## AlCl* dissociation to Al* and Cl* on Al-terminated Al3Ti(110)
harmonic transition-state theory on rev-vdW-DF2 results
remark: this method missed its lab check on barriers
log10(kf/s⁻¹) at 200 °C: 5.3
log10(kf/s⁻¹) at 300 °C: 6.5
log10(kf/s⁻¹) at 400 °C: 7.4
log10(k_rev/s⁻¹) at 300 °C, per site at unit coverages: 9.2
log10 of the fraction of gas-phase collisions with the surface that lead to reaction at 300 °C: 0.0

## CH2NH* → CHNH* + H* on the Mo/N-terminated β-Mo2N(001) surface
harmonic transition-state theory on optB88-vdW//rev-vdW-DF2 results
remark: the same calculation in rev-vdW-DF2 missed its lab check on barriers
log10(kf/s⁻¹) at 200 °C: 9.6
log10(kf/s⁻¹) at 300 °C: 10.2
log10(kf/s⁻¹) at 400 °C: 10.6
log10(k_rev/s⁻¹) at 300 °C, per site at unit coverages: 8.8
log10 of the fraction of gas-phase collisions with the surface that lead to reaction at 300 °C: 0.0

## reaction Mo(CH2CHCH2)Cp(CO)2* → MoCp(CO)2* + CH2CHCH2* on Mo(110) precovered with 11.4 H per nm², in-plane cell area 1.75 nm²
harmonic transition-state theory on r2SCAN+rVV10//rev-vdW-DF2 results
remark: the same calculation in rev-vdW-DF2 missed its lab check on clean surfaces' barriers; an adsorbed state may be short-lived; the path may rise further; only an estimate, as no saddle converged; may be too fast, as any rise to the separated fragments isn't counted
log10(kf/s⁻¹) at 200 °C: 10.5
log10(kf/s⁻¹) at 300 °C: 11.0
log10(kf/s⁻¹) at 400 °C: 11.4

## elementary step CH2CH2OH* + * → CH2CHOH* + H* on Rh(111)
harmonic transition-state theory on r2SCAN+rVV10//rev-vdW-DF2 results
remark: the same calculation in rev-vdW-DF2 missed its lab check on barriers; the slab's lower magnetic state isn't used
log10(kf/s⁻¹) at 200 °C: 8.8
log10(kf/s⁻¹) at 300 °C: 9.5
log10(kf/s⁻¹) at 400 °C: 10.0
log10(k_rev/s⁻¹) at 300 °C, per site at unit coverages: 5.4

## C2H4_ad → 2 CH2_ad on Ru(10-15)
harmonic transition-state theory on optB88-vdW//rev-vdW-DF2 results
remark: the same calculation in rev-vdW-DF2 missed its lab check on barriers
log10(kf/s⁻¹) at 200 °C: 2.5
log10(kf/s⁻¹) at 300 °C: 4.4
log10(kf/s⁻¹) at 400 °C: 5.8
log10(k_rev/s⁻¹) at 300 °C, per site at unit coverages: 5.9
log10 of the fraction of gas-phase collisions with the surface that lead to reaction at 300 °C: 0.0

## reaction Al(acac)(CH3)* → Al(acac)* + CH3* on Ni(111), acac: acetylacetonate
harmonic transition-state theory on rev-vdW-DF2 results
remark: this method missed its lab check on barriers; the barrier may be too low, as DFT didn't follow the whole path
log10(kf/s⁻¹) at 200 °C: 2.9
log10(kf/s⁻¹) at 300 °C: 4.6
log10(kf/s⁻¹) at 400 °C: 5.7
log10(k_rev/s⁻¹) at 300 °C, per site at unit coverages: 4.0

## CHNH2* → NH2* + CH* on HfSi(210) (Si-term., b < c < a)
harmonic transition-state theory on r2SCAN+rVV10//rev-vdW-DF2 results
remark: the same calculation in rev-vdW-DF2 missed its lab check on barriers
log10(kf/s⁻¹) at 200 °C: 3.9
log10(kf/s⁻¹) at 300 °C: 5.6
log10(kf/s⁻¹) at 400 °C: 6.9
log10(k_rev/s⁻¹) at 300 °C, per site at unit coverages: 1.8

## elementary step NHN* + * → N2* + H* on Ir(211)
harmonic transition-state theory on rev-vdW-DF2 results
remark: this method missed its lab check on barriers
log10(kf/s⁻¹) at 200 °C: 6.2
log10(kf/s⁻¹) at 300 °C: 7.4
log10(kf/s⁻¹) at 400 °C: 8.3
log10(k_rev/s⁻¹) at 300 °C, per site at unit coverages: -3.0

## the reaction CH3CH2CH3* → CH3CHCH3* + H* on Si-terminated tetragonal WSi2(112)
harmonic transition-state theory on r2SCAN+rVV10//rev-vdW-DF2 results
remark: the same calculation in rev-vdW-DF2 missed its lab check on barriers
log10(kf/s⁻¹) at 200 °C: -0.5
log10(kf/s⁻¹) at 300 °C: 1.6
log10(kf/s⁻¹) at 400 °C: 3.1
log10(k_rev/s⁻¹) at 300 °C, per site at unit coverages: -6.9
log10 of the fraction of gas-phase collisions with the surface that lead to reaction at 300 °C: -10.8

## bond scission of adsorbed Mo(PF3)4 that gives Mo(PF3)3* and PF3* on the Si-terminated (110) surface of Mo3Si
harmonic transition-state theory on optB88-vdW//rev-vdW-DF2 results
remark: the same calculation in rev-vdW-DF2 missed its lab check on barriers
log10(kf/s⁻¹) at 200 °C: 5.9
log10(kf/s⁻¹) at 300 °C: 7.5
log10(kf/s⁻¹) at 400 °C: 8.5
log10(k_rev/s⁻¹) at 300 °C, per site at unit coverages: -3.6

## reaction CoH(PF3)4* + H* → Co(PF3)4* + H2* on the Al/Co-terminated CoAl(110) surface
harmonic transition-state theory on rev-vdW-DF2 results
remark: this method missed its lab check on barriers; only an estimate, as no saddle converged
lg(kf/s⁻¹) at 200 °C, site-normalised, unit coverages: 5.6
lg(kf/s⁻¹) at 300 °C, site-normalised, unit coverages: 6.8
lg(kf/s⁻¹) at 400 °C, site-normalised, unit coverages: 7.7
log10(k_rev/s⁻¹) at 300 °C, per site at unit coverages: 2.6

## I loss from SiI2OC(CH3)(CHC(CH3)(O))* to form SiIOC(CH3)(CHC(CH3)(O))* + I* on IrSi(011) (Si-terminated, axis convention b < a < c)
harmonic transition-state theory on rev-vdW-DF2 results
remark: this method missed its lab check on barriers
log10(kf/s⁻¹) at 200 °C: 10.9
log10(kf/s⁻¹) at 300 °C: 11.2
log10(kf/s⁻¹) at 400 °C: 11.5
log10(k_rev/s⁻¹) at 300 °C, per site at unit coverages: 5.1

## dissociation of adsorbed CH2N into adsorbed HCN and H on the Al/Sc-terminated Al3Sc(111) surface
harmonic transition-state theory on optB88-vdW//rev-vdW-DF2 results
remark: the same calculation in rev-vdW-DF2 missed its lab check on barriers
log10(kf/s⁻¹) at 200 °C: 3.3
log10(kf/s⁻¹) at 300 °C: 4.9
log10(kf/s⁻¹) at 400 °C: 6.1
log10(k_rev/s⁻¹) at 300 °C, per site at unit coverages: 5.8

## formation of Al(N(CH3)3)* and H* from AlH(N(CH3)3)* on the IrAl(110) surface terminated by Al and Ir atoms
harmonic transition-state theory on optB88-vdW//rev-vdW-DF2 results
remark: the same calculation in rev-vdW-DF2 missed its lab check on barriers; a bond is so stretched that an adsorbate may be little more than its pieces
log10(kf/s⁻¹) at 200 °C: 12.5
log10(kf/s⁻¹) at 300 °C: 12.7
log10(kf/s⁻¹) at 400 °C: 12.8

## dissociation of Ta((CH3)3CNH2)(NH)* into Ta(NH)* and (CH3)3CNH2* on N-terminated ε-TaN(10-11)
harmonic transition-state theory on rev-vdW-DF2 results
remark: this method missed its lab check on barriers; the barrier may be far too high, as the path may not begin at the reactant's lowest pose
log10(kf/s⁻¹) at 200 °C: -0.9
log10(kf/s⁻¹) at 300 °C: 1.7
log10(kf/s⁻¹) at 400 °C: 3.5
log10(k_rev/s⁻¹) at 300 °C, per site at unit coverages: -0.1

## CH2CH(a) → CH2C(a) + H(a) on the Si-terminated (111) face of TiSi2, Strukturbericht C54
harmonic transition-state theory on RPBE//rev-vdW-DF2 results
log10(kf/s⁻¹) at 200 °C: 1.5
log10(kf/s⁻¹) at 300 °C: 3.6
log10(kf/s⁻¹) at 400 °C: 5.0
log10(k_rev/s⁻¹) at 300 °C, per site at unit coverages: 6.2

## reaction Ru(OH)* + H* → Ru* + H2O* on Ru/Si-terminated CsCl-type RuSi(110)
harmonic transition-state theory on rev-vdW-DF2 results
remark: this method missed its lab check on barriers; the saddle is only one stage's, and another may be higher; DFT didn't follow the whole path
lg(kf/s⁻¹) at 200 °C, site-normalised, unit coverages: 2.0
lg(kf/s⁻¹) at 300 °C, site-normalised, unit coverages: 3.8
lg(kf/s⁻¹) at 400 °C, site-normalised, unit coverages: 5.1
log10(k_rev/s⁻¹) at 300 °C, per site at unit coverages: 9.4

## SiBr4* → SiBr3* + Br* on the Si-terminated tetragonal MoSi2(112) surface
harmonic transition-state theory on r2SCAN+rVV10//rev-vdW-DF2 results
remark: the same calculation in rev-vdW-DF2 missed its lab check on barriers
log10(kf/s⁻¹) at 200 °C: 7.1
log10(kf/s⁻¹) at 300 °C: 8.2
log10(kf/s⁻¹) at 400 °C: 9.0
log10(k_rev/s⁻¹) at 300 °C, per site at unit coverages: -7.3
log10 of the fraction of gas-phase collisions with the surface that lead to reaction at 300 °C: -3.9

## dissociation of SiHN(C(CH3)(NCH(CH3)2))(CH(CH3)2)* into iPr-amd* and SiH* on Si-terminated NiSi2(111), iPr-amd: N,N'-diisopropylacetamidinate
harmonic transition-state theory on optB88-vdW//rev-vdW-DF2 results
remark: the same calculation in rev-vdW-DF2 missed its lab check on barriers; the saddle has no imaginary mode on a rigid slab; the saddle is mainly another motion than the bond's breaking
log10(kf/s⁻¹) at 200 °C: 6.0
log10(kf/s⁻¹) at 300 °C: 7.2
log10(kf/s⁻¹) at 400 °C: 8.0
log10(k_rev/s⁻¹) at 300 °C, per site at unit coverages: 5.6

## SiCH3* + H* → CH4* + Si* on the silicon-terminated (10-12) surface of TaSi2
harmonic transition-state theory on rev-vdW-DF2 results
remark: this method missed its lab check on barriers
lg(kf/s⁻¹) at 200 °C, site-normalised, unit coverages: -9.9
lg(kf/s⁻¹) at 300 °C, site-normalised, unit coverages: -5.8
lg(kf/s⁻¹) at 400 °C, site-normalised, unit coverages: -2.9
log10(k_rev/s⁻¹) at 300 °C, per site at unit coverages: -3.5

## reaction Al(Me-amd)Cl2* → Al(Me-amd)Cl* + Cl* on Al-terminated θ-CuAl2(001), Me-amd: N,N'-dimethylacetamidinate
harmonic transition-state theory on RPBE//rev-vdW-DF2 results
log10(kf/s⁻¹) at 200 °C: 9.0
log10(kf/s⁻¹) at 300 °C: 9.7
log10(kf/s⁻¹) at 400 °C: 10.2
log10(k_rev/s⁻¹) at 300 °C, per site at unit coverages: 7.1
log10 of the fraction of gas-phase collisions with the surface that lead to reaction at 300 °C: -11.1

## reaction Rh(acac)* → Rh(CH3C(O)CHC(CH2)O)* + H* on Si-terminated MnP-type RhSi(011) (axes b < a < c), acac: acetylacetonate
harmonic transition-state theory on r2SCAN+rVV10//rev-vdW-DF2 results
remark: the same calculation in rev-vdW-DF2 missed its lab check on barriers; the barrier may be too low, as DFT didn't follow the whole path
log10(kf/s⁻¹) at 200 °C: 8.1
log10(kf/s⁻¹) at 300 °C: 9.0
log10(kf/s⁻¹) at 400 °C: 9.7
log10(k_rev/s⁻¹) at 300 °C, per site at unit coverages: 13.1

## reaction ZrI4* + Si* → ZrI3* + SiI* on Si-terminated ZrSi2(021) (axes c < a < b)
harmonic transition-state theory on RPBE//rev-vdW-DF2 results
lg(kf/s⁻¹) at 200 °C, site-normalised, unit coverages: 4.6
lg(kf/s⁻¹) at 300 °C, site-normalised, unit coverages: 5.9
lg(kf/s⁻¹) at 400 °C, site-normalised, unit coverages: 6.9
log10(k_rev/s⁻¹) at 300 °C, per site at unit coverages: 3.0

## AlH3Br* + TiBr3* ⟶ TiHBr3* + AlH2Br* step at the Al-terminated γ-TiAl (110) slab
harmonic transition-state theory on optB88-vdW//rev-vdW-DF2 results
remark: the same calculation in rev-vdW-DF2 missed its lab check on barriers; a bond is so stretched that an adsorbate may be little more than its pieces; further bonds break past the saddle
lg(kf/s⁻¹) at 200 °C, site-normalised, unit coverages: 11.6
lg(kf/s⁻¹) at 300 °C, site-normalised, unit coverages: 11.8
lg(kf/s⁻¹) at 400 °C, site-normalised, unit coverages: 11.9
log10(k_rev/s⁻¹) at 300 °C, per site at unit coverages: 10.4

## elementary step CH3CHCH2* + * → CH3CCH2* + H* on Co(0001)
harmonic transition-state theory on RPBE//rev-vdW-DF2 results
log10(kf/s⁻¹) at 200 °C: 7.2
log10(kf/s⁻¹) at 300 °C: 8.2
log10(kf/s⁻¹) at 400 °C: 9.0
log10(k_rev/s⁻¹) at 300 °C, per site at unit coverages: 9.1
log10 of the fraction of gas-phase collisions with the surface that lead to reaction at 300 °C: -8.8

## CHCHO* → HCO* + CH* on Cu(111)
harmonic transition-state theory on optB88-vdW//rev-vdW-DF2 results
remark: the same calculation in rev-vdW-DF2 missed its lab check on barriers
log10(kf/s⁻¹) at 200 °C: -6.6
log10(kf/s⁻¹) at 300 °C: -3.2
log10(kf/s⁻¹) at 400 °C: -0.8
log10(k_rev/s⁻¹) at 300 °C, per site at unit coverages: 11.2

## SiH2N(CH3)2(ads) → SiHN(CH3)2(ads) + H(ads) on Si-terminated NbSi2(10-12)
harmonic transition-state theory on rev-vdW-DF2 results
remark: this method missed its lab check on barriers
log10(kf/s⁻¹) at 200 °C: 10.5
log10(kf/s⁻¹) at 300 °C: 11.0
log10(kf/s⁻¹) at 400 °C: 11.3
log10(k_rev/s⁻¹) at 300 °C, per site at unit coverages: 9.1

## formation of SiCl2* and Me-amd* from SiCl2N(C(CH3)(NCH3))(CH3)* on the Ni-terminated (100) facet of δ-Ni2Si (indexed with b < a < c), Me-amd: N,N'-dimethylacetamidinate
harmonic transition-state theory on rev-vdW-DF2 results
remark: this method missed its lab check on barriers
log10(kf/s⁻¹) at 200 °C: 8.9
log10(kf/s⁻¹) at 300 °C: 9.5
log10(kf/s⁻¹) at 400 °C: 9.9
log10(k_rev/s⁻¹) at 300 °C, per site at unit coverages: 10.2

## the reaction cyclo[CH2CH2CH2CH2CHCH]* → cyclo[CH2CH2CH2CHCHCH]* + H* on N/Ti-terminated TiN(100)
harmonic transition-state theory on r2SCAN+rVV10//rev-vdW-DF2 results
remark: the same calculation in rev-vdW-DF2 missed its lab check on barriers
log10(kf/s⁻¹) at 200 °C: 0.7
log10(kf/s⁻¹) at 300 °C: 2.7
log10(kf/s⁻¹) at 400 °C: 4.1
log10(k_rev/s⁻¹) at 300 °C, per site at unit coverages: 5.1
log10 of the fraction of gas-phase collisions with the surface that lead to reaction at 300 °C: -7.1

## elementary step SiF2(CH3)2* + * → SiF(CH3)2* + F* on W(110)
harmonic transition-state theory on rev-vdW-DF2 results
remark: this method missed its lab check on barriers; DFT didn't follow the whole path
log10(kf/s⁻¹) at 200 °C: 8.6
log10(kf/s⁻¹) at 300 °C: 9.2
log10(kf/s⁻¹) at 400 °C: 9.6
log10(k_rev/s⁻¹) at 300 °C, per site at unit coverages: 5.5
log10 of the fraction of gas-phase collisions with the surface that lead to reaction at 300 °C: -3.4